Computed values

Compound  Symmetry  System  Functional  Remark  Result
orthorhombic HfSi$_{2}$  Cmcm  C49 structure, axes c < a < b, in tension along [010], other stresses relaxed  DFT (PBEsol)  the same calculation in r2SCAN missed its lab check  ideal tensile strength σ$_{ideal}$ at the first Cauchy stress maximum 19.6 GPa
Cu  Fm-3m  ordered Ge-for-Cu substitution (1 per 16 Cu sites), neutral Cu15Ge cell of symmetry Im-3m, in tension along [110], other stresses relaxed  RPBE  not checked against measurements; earlier instabilities weren't tested  ideal tensile strength σ$_{ideal}$ at the first Cauchy stress maximum 4.09 GPa; engineering strain corresponding to the ideal tensile strength 7.5 %; change in ideal tensile strength relative to the pure host -7.7 %
Σ9 (221)[1-10] symmetric tilt GB in fcc Al with substitutional Pb  -  one Pb atom per 0.48 nm² of boundary, pulled along its normal at 0 K with the lateral lattice held, 80-site bicrystal 5.6 Å across at its narrowest with boundaries 14 Å apart  r2SCAN meta-GGA  not checked against measurements; a rearranged structure's, as it gave way in part first, so it may depend much on the loading steps; usually a few % past an instability  theoretical strength σ$_{th}$ (maximum normal stress in tension) 5.5 GPa
Mo  Im-3m  ordered Au-for-Mo substitution (1 per 16 Mo sites), neutral Mo15Au cell of symmetry Pm-3m, in tension along [100], other stresses relaxed  DFT (PBEsol)  not checked against measurements; earlier instabilities weren't tested  ideal tensile strength σ$_{ideal}$ at the first Cauchy stress maximum 20.3 GPa; engineering strain corresponding to the ideal tensile strength 11.2 %; change in ideal tensile strength relative to the pure host -32.5 %